Simulation summary

| Crystal | Space group | Case | Method | Remark | Result |
|---|---|---|---|---|---|
| (10-10) CGeMn2 surface | P63/mmc, #194 | outermost layer Ge (out of Mn2Ge), subsurface 2 Mn (out of Mn2Ge) and 2 C | r2SCAN | - | average surface stress (f_xx + f_yy)/2 (positive in tension) 1.1 N/m |
| CdInPSe | R3m, #160 | Cd vacancy migration, ion charge: 2, path: the easiest | r2SCAN+rVV10 on a learned potential's paths | - | diffusion barrier 0.99 eV |
| bismuthinite (Bi2S3) | - | (1 0 0) surface, outermost layer S, subsurface Bi, from the bulk band edges | HSE06 | - | ionization energy 6.03 eV |
| CaP2Pb2 | P63/mmc, #194 | - | r2SCAN+rVV10 | - | single-layer ionization energy (IE) 4.10 eV; single-layer electron affinity 2.71 eV; monolayer thickness between outermost atomic centers 6.47 angstrom; layer strain upon isolation from the bulk -0.3 %; stacking period per layer in the parent crystal 10.48 angstrom; minimum interlayer atom–atom distance 4.04 angstrom |
| β-O3Sb2 | - | substitutional S impurity at the O site (SO), lattice site 8e (0.15, 0.06, 0.86), growth environment where the defect forms most readily | r2SCAN with HSE06 band edges | further charges may be stable | formation energy with the Fermi level at midgap 0.67 eV |
| (1 1 1) half-Heusler NiSbSc surface | F-43m, #216 | outermost layer Sc, subsurface Ni, from the bulk band edges | r2SCAN | - | ionization energy 3.32 eV |
| CdSnF6 | R-3 | Al on Sn's site | HSE06 | further charges may be stable | (−/0) thermodynamic transition level above the valence band edge 1.65 eV; (−/0) thermodynamic transition level below the conduction band edge 4.61 eV |
| monoclinic HfO2 | - | substitutional Ca impurity at the Hf site next to a substitutional Sc impurity at the Hf site (CaHf–ScHf) | PBE0 | the host may rearrange around Ca_Hf–Sc_Hf(-1) | (3−/−) thermodynamic transition level above the valence band edge 2.01 eV |
| alpha-quartz O2Si | - | substitutional F impurity at the O site next to a Si vacancy defect (FO–VSi) | HSE06 | F_O–v_Si(-3) may not be converged; v_Si(-4) may not be converged | association energy (positive = bound) for n-type limit, E_F = E_c 1.31 eV |
| Ir3O8Ru | Immm, #71 | neutral Ir vacancy defect (VIr), 2b lattice site, (x, y, z) = (0, 0.5, 0.5), Ir-rich chemical potential limit | r2SCAN | - | E_form 3.70 eV |
| beta-N4Si3 | - | substitutional P impurity at the Si site next to Si on the N site (PSi–SiN) | PBE0 | P_Si–Si_N(0) can rearrange into a lower defect; P_Si–Si_N(-1) can rearrange into a lower defect; P_Si–Si_N can rearrange into a lower defect | (−/0) thermodynamic transition level above the valence band edge 2.94 eV |
| ordered Ga0.75Al0.25N | P-43m, #215 | substitutional C impurity at the N site (CN) | HSE06 | - | (0/+) thermodynamic transition level above the valence band edge 0.31 eV; (0/+) thermodynamic transition level below the conduction band edge 3.32 eV; (−/0) thermodynamic transition level above the valence band edge 1.13 eV; (−/0) thermodynamic transition level below the conduction band edge 2.50 eV |